compound & system & theory & remark & result \\
\hline
amorphous indium gallium zinc oxide with an atomic ratio of In:Ga:Zn = 2:1:2 & In atom (with a share of the trapped electrons; neighbours O at 2.16, 2.22 and 2.25 Å; H at 2.29 Å; nearest metal Zn at 2.95 Å; 1.82 Å from the defect) at an O vacancy holding one H (charge -1; as H on metal; the missing O was bonded to 3 In and 1 Zn; nearest metals In at 1.8 Å, In at 2.2 Å, Zn at 2.2 Å, In at 2.3 Å and Zn at 3.7 Å) & HSE06 on r²SCAN geometries & such values missed their lab check, which had only other elements; a learned potential made the glass; it may ionize in a larger cell; metals trap two of the electrons, and in HSE06 such forms are almost never as stable as charge +1 & ¹¹⁵In quadrupole coupling C_Q (eQV_zz/h) -259 MHz; electric field gradient asymmetry parameter 0.17 \\
amorphous indium-zinc oxide (5:1 In:Zn) & In atom (bonded to 6 O; 3.89 Å from the defect) at an O vacancy holding one H (charge -1; as H on metal; the missing O was bonded to 3 In; nearest metals In at 1.8 Å, In at 2.1 Å, In at 2.4 Å, In at 3.4 Å and In at 3.6 Å) & DFT-r2SCAN & such values missed their lab check, which had only other elements; a learned potential made the glass; it may ionize in a larger cell; metals trap two of the electrons, and in HSE06 such forms are almost never as stable as charge +1; the sign means little, as η is near 1 & ¹¹⁵In quadrupole coupling C_Q (eQV_zz/h) 137 MHz; electric field gradient asymmetry parameter 0.91 \\
amorphous In-Ga-Zn oxide (In:Ga:Zn = 3:2:1) & In atom (bonded to 5 O at 2.06 to 2.21 Å), defect-free, quenched sample 6 & r²SCAN with semicore states & such values missed their lab check, which had only other elements; a learned potential made the glass & ¹¹⁵In quadrupole coupling C_Q (eQV_zz/h) -245 MHz \\
amorphous indium gallium zinc oxide with an atomic ratio of In:Ga:Zn = 3:1:1 & In atom (bonded to 6 O; 2.57 Å from the defect) at interstitial H (charge +1; as a hydroxyl; nearest metals In at 2.6 Å, In at 2.6 Å, In at 2.6 Å, Ga at 2.7 Å and In at 2.8 Å) & LAK on r²SCAN geometries & such values missed their lab check, which had only other elements; a learned potential made the glass; includes a lasting rearrangement of the glass & ¹¹⁵In quadrupole coupling C_Q (eQV_zz/h) 240 MHz \\
amorphous indium-zinc oxide (2:1 In:Zn) & In atom (bonded to 4 O; to 5 O without the defect; 1.98 Å from the defect) at an O vacancy (charge 0; the missing O was bonded to 3 In; nearest metals In at 1.6 Å, In at 2.0 Å, In at 2.4 Å, Zn at 3.1 Å and In at 3.5 Å) & HSE06 on r²SCAN geometries & such values missed their lab check, which had only other elements; a learned potential made the glass & ¹¹⁵In quadrupole coupling C_Q (eQV_zz/h) 151 MHz \\
amorphous In-Ga-Zn oxide (In:Ga:Zn = 2:1:3) & In atom (bonded to 5 O at 2.07 to 2.25 Å), defect-free, quenched sample 5 & LAK on r²SCAN geometries & such values missed their lab check, which had only other elements; a learned potential made the glass & ¹¹⁵In quadrupole coupling C_Q (eQV_zz/h) 228 MHz \\
amorphous indium-gallium oxide (1:1 In:Ga) & In atom (bonded to 5 O; 3.29 Å from the defect) at an O vacancy holding two H (charge +2; as one H on metal and a hydroxyl; the missing O was bonded to 3 Ga; nearest metals Ga at 1.9 Å, Ga at 2.0 Å, Ga at 2.4 Å, In at 3.3 Å and Ga at 3.3 Å) & LAK on r²SCAN geometries & such values missed their lab check, which had only other elements; a learned potential made the glass & ¹¹⁵In quadrupole coupling C_Q (eQV_zz/h) 214 MHz \\
amorphous In2O3 & In atom (bonded to 6 O at 2.06 to 2.30 Å), defect-free, quenched sample 6 & LAK on r²SCAN geometries & such values missed their lab check, which had only other elements; a learned potential made the glass & ¹¹⁵In quadrupole coupling C_Q (eQV_zz/h) 145 MHz \\
amorphous indium-gallium oxide (2:1 In:Ga) & In atom (bonded to 6 O; 3.51 Å from the defect) at an O vacancy holding one H (charge +1; as H on metal; the missing O was bonded to 4 In; nearest metals In at 2.0 Å, In at 2.2 Å, In at 2.3 Å, In at 2.6 Å and In at 3.6 Å) & HSE06 on r²SCAN geometries & such values missed their lab check, which had only other elements; a learned potential made the glass & ¹¹⁵In quadrupole coupling C_Q (eQV_zz/h) -132 MHz \\
amorphous indium gallium zinc oxide with an atomic ratio of In:Ga:Zn = 2:1:1 & In atom (bonded to 6 O; 2.45 Å from the defect) at interstitial H (charge +1; as a hydroxyl; nearest metals In at 2.5 Å, In at 2.5 Å, Ga at 2.5 Å, Ga at 2.5 Å and In at 2.9 Å) & DFT-r2SCAN & such values missed their lab check, which had only other elements; a learned potential made the glass & ¹¹⁵In quadrupole coupling C_Q (eQV_zz/h) -119 MHz; electric field gradient asymmetry parameter 0.88 \\
amorphous indium gallium zinc oxide with an atomic ratio of In:Ga:Zn = 2:3:1 & In atom (bonded to 4 O; to 5 O without the defect; 2.44 Å from the defect) at an O vacancy holding one H (charge +1; as H on metal; the missing O was bonded to 2 In and 2 Ga; nearest metals Ga at 1.9 Å, Ga at 2.2 Å, In at 2.4 Å, In at 2.4 Å and Zn at 3.5 Å) & DFT-r2SCAN & such values missed their lab check, which had only other elements; a learned potential made the glass & ¹¹⁵In quadrupole coupling C_Q (eQV_zz/h) 405 MHz; electric field gradient asymmetry parameter 0.53 \\
amorphous indium gallium zinc oxide with an atomic ratio of In:Ga:Zn = 5:1:6 & In atom (bonded to 6 O at 2.13 to 2.36 Å), undefected host, quenched structure no. 7 & r²SCAN with semicore states & such values missed their lab check, which had only other elements; a learned potential made the glass & ¹¹⁵In quadrupole coupling C_Q (eQV_zz/h) 229 MHz \\
amorphous indium-gallium oxide (3:1 In:Ga) & In atom (bonded to 6 O; 3.76 Å from the defect) at an O vacancy (charge 0; the missing O was bonded to 2 In and 1 Ga; nearest metals In at 1.6 Å, Ga at 1.6 Å, In at 2.3 Å, In at 3.2 Å and Ga at 3.5 Å) & HSE06 on r²SCAN geometries & such values missed their lab check, which had only other elements; a learned potential made the glass & ¹¹⁵In quadrupole coupling C_Q (eQV_zz/h) -147 MHz \\
amorphous indium gallium zinc oxide with an atomic ratio of In:Ga:Zn = 10:1:1 & In atom (bonded to 5 O; 3.78 Å from the defect) at an O vacancy with one H 2.1 Å away (charge -1; as H on metal; the missing O was bonded to 3 In and 1 Zn; the metals nearest to the vacant site are In at 1.6 Å, In at 1.8 Å, Zn at 2.4 Å, In at 2.8 Å and In at 3.5 Å) & HSE06 on r²SCAN geometries & such values missed their lab check, which had only other elements; a learned potential made the glass; it may ionize in a larger cell; metals trap two of the electrons, and in HSE06 such forms are almost never as stable as charge +1 & ¹¹⁵In quadrupole coupling C_Q (eQV_zz/h) 244 MHz \\
amorphous In-Ga-Zn oxide (In:Ga:Zn = 1:1:4) & In atom (bonded to 5 O; to 4 O without the defect; 3.18 Å from the defect) at an O vacancy holding one H (charge +1; as H on metal; the missing O was bonded to 1 In and 2 Zn; nearest metals Zn at 1.7 Å, Zn at 1.7 Å, Zn at 2.8 Å, In at 3.0 Å and In at 3.3 Å) & LAK on r²SCAN geometries & such values missed their lab check, which had only other elements; a learned potential made the glass; includes a lasting rearrangement of the glass & ¹¹⁵In quadrupole coupling C_Q (eQV_zz/h) 220 MHz \\
amorphous indium-zinc oxide (1:2 In:Zn) & In atom (with a share of the trapped electrons; neighbours O at 2.11, 2.17, 2.20 and 2.20 Å; nearest metal Zn at 3.02 Å; 2.08 Å from the defect) at an O vacancy (charge 0; the missing O was bonded to 2 In and 2 Zn; nearest metals Zn at 1.7 Å, In at 2.1 Å, In at 2.1 Å, Zn at 2.7 Å and Zn at 3.3 Å) & LAK on r²SCAN geometries & such values missed their lab check, which had only other elements; a learned potential made the glass; it may ionize in a larger cell & ¹¹⁵In quadrupole coupling C_Q (eQV_zz/h) 225 MHz; electric field gradient asymmetry parameter 0.68 \\